Calculated properties

Compound	System	Theory	Remark	Solute binding energy relative to a substitutional site in bulk Cu, negative if bound [eV]
S at the fcc Cu Σ5 (310)[001] symmetric tilt GB	preferred interstitial site, areal solute density 1/0.81 nm⁻²	DFT (r2SCAN)	this method missed its lab check	-0.65